DFT results

Crystal & Symmetry & Case & Functional & Remark & Result & experiment \\
\hline
monoclinic WMoS$_2$Se$_2$ & Cm, #8 & +2.4% shear deformation between [010] and [001] & PBE+D3(BJ) & - & energy relative to the unstrained cell 2.835 meV/atom; shear stress 2.053 GPa & - \\
tetragonal ordered CoGe$_{0.4}$Si$_{0.6}$ & P4/mmm, #123 & P = 6 GPa & PBEsol & - & volume 10.7 Å³/atom & - \\
orthorhombic Cu$_4$In$_3$Sn & Pmm2, #25 & uniaxial strain ε = -2.4% along [001] & PBE & doubtful & energy relative to the unstrained cell 3.452 meV/atom & - \\
Mn4FeNi5 & P4/mmm & - & PET-OMat-S (machine-learned potential) & - & lowest optical phonon at the zone centre (negative if imaginary) 73.98 cm⁻¹ & - \\
monoclinic Sn$_2$CGe & Pm, #6 & P = 3 GPa & PBEsol & - & computed band gap 0.00 eV & - \\
rhombohedral FeCl$_2$ & R$\bar{3}$m, #166 & - & rev-vdW-DF2 & - & density of states within about 0.2 eV of the Fermi level 0.809 states/eV per atom; mean Fermi velocity 1.491 10⁵ m/s; spin polarisation near the Fermi level -100 %; largest spin moment on one atom 3.498 μB & ordered moment 4.5 μB (rhombohedral, for Fe, neutron diffraction) \\
L12 TaCo3 & Pm-3m & -0.75% biaxial strain in the (110) plane & BLYP & - & density of states within about 0.2 eV of the Fermi level 1.009 states/eV per atom; mean Fermi velocity 2.494 10⁵ m/s; energy relative to the unstrained cell 1.938 meV/atom; mean in-plane stress, positive in tension -3.350 GPa & - \\
rock-salt KCl & Fm-3m & - & r2SCAN & - & computed smallest direct gap 5.836 eV & band gap 8.5 eV (NaCl type) \\
alumotantite (AlTaO$_4$) & - & (010)-plane biaxial strain: +1% & PBE & - & computed band gap 3.26 eV & - \\
rhombohedral ordered MgS$_{0.5}$Se$_{0.5}$ & R$\bar{3}$m, #166 & (11$\bar{2}$0)-plane biaxial strain: +1.2% & PET-OMat-S (machine-learned potential) & without LO-TO splitting & top optical phonon 333 cm-1 & - \\
monoclinic TaW$_6$Mo & P2/m, #10 & (001)-plane biaxial strain: -1% & PET-OMAD-S (machine-learned potential) & - & energy relative to the unstrained cell 4.295 meV/atom; mean in-plane stress, positive in tension -4.349 GPa & - \\
GeSb2Se2Te2 & - & sheet, +1.5% uniaxial strain along a shortest lattice vector & LAK & doubtful & ionization energy 5.72 eV & - \\
Ni2OF2 & P42/nmc & - & r2SCAN & - & largest spin moment on one atom 1.660 μB & - \\
monoclinic FeCoGeSi & P2$_1$, #4 & (001)-plane biaxial strain: +1.5% & PET-OMat-S (machine-learned potential) & - & volume 11.9 Å³/atom & - \\
rhombohedral LiBiO$_3$ & R$\bar{3}$, #148 & - & PBE & - & volume 13.0 Å³/atom & - \\
RhCu & Cmmm & - & PBE & - & volume 13.4 Å³/atom & - \\